{"compound": "gas-phase reaction SeH(vinyl) → Se + C2H4", "method": "ωB97M-V//PBE0-D3(BJ)", "remark": "not checked against measurements; spin-contaminated; the products need a change of spin", "one-step activation enthalpy at 298 K [kJ mol⁻¹]": 189.1, "one-step activation free energy at 298 K and 1 bar [kJ mol⁻¹]": 188, "one-step activation free energy at 500 K and 1 bar [kJ mol⁻¹]": 188, "one-step activation free energy at 700 K and 1 bar [kJ mol⁻¹]": 189}
{"compound": "gas-phase reaction Sn(NEt2)4 → SnH(NEt2)3 + EtN=CHMe", "method": "ωB97M(2)//PBE0-D3(BJ)", "remark": "not checked against measurements", "one-step activation enthalpy at 298 K [kJ mol⁻¹]": 212.2}
{"compound": "gas-phase reaction Ni(CH2CHCH2)Cp → Ni + cyclo[CH(CH2CHCH2)CHCHCHCH]", "method": "r2SCAN+rVV10//PBE0-D3(BJ)", "remark": "the same calculation in ωB97M-V missed its lab check on main-group barriers; the saddle lies below the separated products; the products need a change of spin", "ΔH‡(298 K), single step [kJ mol⁻¹]": 181.7}
{"compound": "exchange reaction TiBr₄(g) + SiH₂I₂(g) → TiBr₃I(g) + SiH₂BrI(g)", "method": "r2SCAN-D4//ωB97X-D3(BJ)", "remark": "not checked against measurements", "enthalpic barrier at 298 K from infinitely separated reactants along the singlet reaction path [kJ mol⁻¹]": 101.1}
{"compound": "the gas-phase reaction Si(vinyl)(OMe)3 → SiH(OMe)3 + C2H2", "method": "PBE0-D3(BJ)", "remark": "not checked against measurements", "one-step activation enthalpy at 298 K [kJ mol⁻¹]": 373.0, "one-step entropy change on activation at 298 K and 1 bar [J/(mol K)]": -16}
{"compound": "the gas-phase reaction SEt2 → SHEt + C2H4", "method": "PBE0-D3(BJ)", "remark": "not checked against measurements", "one-step activation enthalpy at 298 K [kJ mol⁻¹]": 269.9, "one-step entropy change on activation at 298 K and 1 bar [J/(mol K)]": 13}
{"compound": "gas-phase reaction AlHBr2 → AlBr + HBr", "method": "ωB97M(2)//PBE0-D3(BJ)", "remark": "the same calculation in ωB97M-V missed its lab check on main-group barriers", "ΔH‡(298 K), single step [kJ mol⁻¹]": 277.4}
{"compound": "the gas-phase reaction IrO2 → Ir + O2", "method": "ωB97M-V//PBE0-D3(BJ)", "remark": "this method missed its lab check on main-group barriers; spin-contaminated", "ΔH‡(298 K), single step [kJ mol⁻¹]": 437.0}
{"compound": "silyl-transfer reaction Zn(CH₃)₂ + SiH₄ → Zn(SiH₃)(CH₃) + CH₄ in the gas phase", "method": "ωB97M-V//ωB97X-D3(BJ)", "remark": "not checked against measurements", "enthalpic barrier at 298 K from infinitely separated reactants along the singlet reaction path [kJ mol⁻¹]": 185.6}
{"compound": "gas-phase reaction Ni(tmeda)Cl2 → Ni(CH3N(CH2)CH2CH2N(CH3)CH3)Cl + HCl", "system": "tmeda: tetramethylethylenediamine", "method": "r2SCAN+rVV10//PBE0-D3(BJ)", "remark": "the same calculation in ωB97M-V missed its lab check on main-group barriers; the saddle lies below the separated products; a bond opens before this saddle, over an unknown barrier", "ΔH‡(298 K), single step [kJ mol⁻¹]": 189.1}
{"compound": "the gas-phase reaction SiH3(NC4H8) → SiH2 + pyrrolidine", "system": "NC4H8: pyrrolidino", "method": "r2SCAN-D4//PBE0-D3(BJ)", "remark": "not checked against measurements; the saddle lies below the separated products", "one-step activation enthalpy at 298 K [kJ mol⁻¹]": 255.3}
{"compound": "gas-phase reaction BiH2(OiPr) → BiH3 + Me2CO", "method": "ωB97M-V//PBE0-D3(BJ)", "remark": "not checked against measurements", "one-step activation enthalpy at 298 K [kJ mol⁻¹]": 193.6, "one-step activation free energy at 298 K and 1 bar [kJ mol⁻¹]": 195, "one-step activation free energy at 500 K and 1 bar [kJ mol⁻¹]": 196, "one-step activation free energy at 700 K and 1 bar [kJ mol⁻¹]": 197}
{"compound": "gas-phase reaction WCl5 + SiF(OSiH3)3 → WCl4F + SiCl(OSiH3)3", "system": "second reactant: a molecular model of a fluoride; surface modeled: silica", "method": "r2SCAN-D4//ωB97X-D3(BJ)", "remark": "not checked against measurements; strong spin-orbit coupling is left out", "enthalpy barrier at 298 K with respect to the free reactants on the doublet potential energy surface [kJ mol⁻¹]": 68.9}
{"compound": "gas-phase reaction Al(C2H5)2(EtCp) → AlH(C2H5)(EtCp) + C2H4", "method": "r2SCAN+rVV10//PBE0-D3(BJ)", "remark": "the same calculation in ωB97M-V missed its lab check on main-group barriers", "ΔH‡(298 K), single step [kJ mol⁻¹]": 144.7}
{"compound": "the gas-phase reaction Ta(NEt2)5 + H2S → Ta(NEt2)4(SH) + HNEt2", "method": "PBE0-D3(BJ)", "remark": "not checked against measurements; the barrier from the reactants' complex may be much higher", "enthalpy of activation at 298 K (one step, relative to separated reactants) [kJ mol⁻¹]": 24.4, "entropy of activation at 298 K and 1 bar (elementary step, from separated reactants) [J/(mol K)]": -178}
{"compound": "gas-phase reaction Al(N(CH3)2)2Cl → AlH(N(CH3)2)Cl + CH3NCH2", "method": "RPBE//PBE0-D3(BJ)", "remark": "the same calculation in ωB97M-V missed its lab check on main-group barriers", "ΔH‡(298 K), single step [kJ mol⁻¹]": 154.8}
{"compound": "the gas-phase oxidative addition Ir(acac)(CO) + H2O → IrH(acac)(OH)(CO)", "system": "acac: acetylacetonate", "method": "PW6B95-D3(BJ)//ωB97X-D3(BJ)", "remark": "the same calculation in ωB97M-V missed its lab check on activation energies", "enthalpic barrier at 298 K from infinitely separated reactants along the singlet reaction path [kJ mol⁻¹]": -44.3}
{"compound": "MoO₂F + CH₃F abstraction channel of the gas-phase MoO₂F₂ + CH₃ reaction", "method": "ωB97M-V//ωB97X-D3(BJ)", "remark": "this method missed its lab check on activation energies", "enthalpy barrier at 298 K with respect to the free reactants on the doublet potential energy surface [kJ mol⁻¹]": 105.7}
{"compound": "the gas-phase reaction NiF2 + SiH4 → NiHF + SiH3F", "method": "CCSD(T)//PBE0-D3(BJ)", "remark": "not checked against measurements; the program warned about an electronic state; oxidative addition wasn't searched", "enthalpy of activation at 298 K (one step, relative to separated reactants) [kJ mol⁻¹]": -4.1}
{"compound": "gas-phase reaction Si(NMe2)3(OiPr) → Si(NMe2)3(OH) + propene", "method": "r2SCAN-D4//PBE0-D3(BJ)", "remark": "not checked against measurements", "one-step activation enthalpy at 298 K [kJ mol⁻¹]": 235.7}
{"compound": "HfCl₃ + CH₃Cl abstraction channel of the gas-phase HfCl₄ + CH₃ reaction", "method": "r2SCAN-D4//ωB97X-D3(BJ)", "remark": "the same calculation in ωB97M-V missed its lab check on activation energies; the saddle lies below the separated products; strong spin-orbit coupling is left out", "enthalpy barrier at 298 K with respect to the free reactants on the doublet potential energy surface [kJ mol⁻¹]": 109.5}
{"compound": "gas-phase oxidative addition Rh(C2H4)2(acac) + SiH4 → RhH(C2H4)2(SiH3)(acac)", "system": "acac: acetylacetonate", "method": "r2SCAN-D4//ωB97X-D3(BJ)", "remark": "the same calculation in ωB97M-V missed its lab check on activation energies", "enthalpic barrier at 298 K from infinitely separated reactants along the singlet reaction path [kJ mol⁻¹]": 13.9}
{"compound": "gas-phase reaction Al(iPr-amd)Cl2 → Al(CH3)Cl2 + CH3CH(CH3)NC(CH3)NCHCH3", "system": "iPr-amd: N,N'-diisopropylacetamidinate", "method": "rev-vdW-DF2//PBE0-D3(BJ)", "remark": "the same calculation in ωB97M-V missed its lab check on main-group barriers; the saddle lies below the separated products; a bond opens before this saddle, over an unknown barrier", "ΔH‡(298 K), single step [kJ mol⁻¹]": 232.5}
{"compound": "gas-phase abstraction Ru(PhEt)(chd) + OH → Ru(cyclo[CH2CHCHCHCHCH])(PhEt) + H2O", "system": "PhEt: ethylbenzene, chd: 1,3-cyclohexadiene", "method": "PBE0-D3(BJ)//ωB97X-D3(BJ)", "remark": "the same calculation in ωB97M-V missed its lab check on activation energies; part of the path wasn't followed, so the barrier may be higher", "enthalpy barrier at 298 K with respect to the free reactants on the doublet potential energy surface [kJ mol⁻¹]": -69.1}